First-principles data

Crystal	Case	Functional	Remark	Core-level Si 2p binding-energy shift (relative to Si on Al's site at charge +1) [eV]
corundum (Al2O3)	(Si_{Al} + Y_{Al}) complex, charge -1, atom: Si with 3 O at 1.76 Å, part of the defect	PBEsol ΔSCF on r2SCAN geometries	such values missed their lab check; the frozen core may make Si's shifts 10 to 20% too large	-3.56